Computed values

Task: estimate the PET-OMAD-S (machine-learned potential) result for Sn8Ge3Pb5 in Pm (remark: without LO-TO splitting).
Answer: highest zone-center phonon frequency 198 cm-1

Q: What does hybrid DFT (HSE06) give for Y3P2Bi in P-3m1 (pressure: 2 GPa)?
A: The density of states within about 0.4 eV of the Fermi level is 0.172 states/eV per atom.

Q: What does DFT (PBEsol) give for Fe5Co4Mn in P4/mmm?
A: The net magnetic moment is 2.1 μB/atom.

Task: estimate the DFT (r2SCAN) result for Ti6C in P-31m.
Answer: volume 16 Å³/atom